compound; system; theory; remark; solute segregation energy, referenced to a substitutional site in bulk Cu (negative values favour segregation) [eV]
S at the Σ13 (510)[001] symmetric tilt grain boundary in fcc Cu; substituting for Cu 1.2 Å from the boundary plane, one solute atom per 0.98 nm²; r2SCAN; this method missed its lab check; -1.09